Calculations on Ga4NiTm (Cmcm) with r²SCAN yield a number of 4p electrons per gallium atom in filled states of 2.1 and a mean energy of the filled gallium 4p states measured from the Fermi level of -3.92 eV. With r²SCAN, we obtain for InOTi3 (Imma) a number of 3d electrons per titanium atom in filled states of 2.8, a mean energy of the filled titanium 3d states measured from the Fermi level of -1.80 eV, a number of 5s electrons per indium atom in filled states of 1.2, a mean energy of the filled indium 5s states measured from the Fermi level of -6.41 eV, a number of 5p electrons per indium atom in filled states of 2.6 and a mean energy of the filled indium 5p states measured from the Fermi level of -2.73 eV.